crystal, symmetry, system, method, result
tetragonal RuCoCuAl, P4mm, -, r2SCAN, enthalpy of formation -0.1 eV/atom
monoclinic NbSn2S6, C2/m, -1.5% strain applied along the [001] axis, rev-vdW-DF2, DOS within ~0.2 eV of EF 0.239 states/eV per atom; strain energy 0.679 meV/atom; uniaxial stress (tension positive) -0.561 GPa
trigonal ZrSn2S6, P-31m, P-31m atomic arrangement with 67% mixed pairs, r2SCAN50, calculated energy gap 4.2 eV
Pb3Sn2HgTe6, C2/m, -, BEEF-vdW, calculated energy gap 0.0 eV
rhombohedral ordered In0.5Ga0.5S0.5Se0.5, R3m, (0001) in-plane biaxial strain of -1.6%, r2SCAN+D3(BJ), volume 25 Å³/atom
tetragonal TiNi2Pt, P4/mmm, (001) in-plane biaxial strain of +3%, HSE06, mean carrier speed at the Fermi energy 3.107 10⁵ m/s
tetragonal LaFeSi3, I4mm, -3% strain applied along the [110] axis, HSE06, calculated energy gap 0.0 eV
rhombohedral Mo4S3, R-3m, cell parameters taken from Bi4S3, rev-vdW-DF2, DOS within ~0.2 eV of EF 0.779 states/eV per atom